Simulation summary

## Fm-3m ScSb(100) on P63/mmc InGaO3(11-20)
r2SCAN+rVV10 results
shortest film–substrate distance: 2.08 angstrom
interfacial dipole energy: 0.57 eV

## Zr3AlN(001) [Cmcm]/AlSb(110) [F-43m] stack
r2SCAN+rVV10 results
shortest film–substrate distance: 2.65 angstrom
interfacial dipole energy: -0.71 eV

## P63/mmc C(0001) on R-3m Bi2Se3(0001)
r2SCAN+rVV10 results
shortest film–substrate distance: 3.65 angstrom
interfacial dipole energy: -0.89 eV

## MgAu(110) [Pm-3m]/InGa3N4(010) [Cm] [wurtzite (11-20)] stack
r2SCAN+rVV10 results
shortest film–substrate distance: 1.98 angstrom
interfacial dipole energy: -0.77 eV